adsorbate-free rutile-type SnO₂(110), ordered monolayer of the alcohol C4H10O (R-OH → RO* + H*, R = butyl, H* on a surface anion)
functional: r2SCAN+rVV10 on rev-vdW-DF2 geometries
remark: this kind of calculation missed its lab check; sensitive to the slab's thickness; at one density or more, protons moved, so the layer isn't quite the equation's product
energetically most favorable coverage on a per-molecule basis (out of 2.33, 3.11 and 4.66): 2.33 molecules/nm²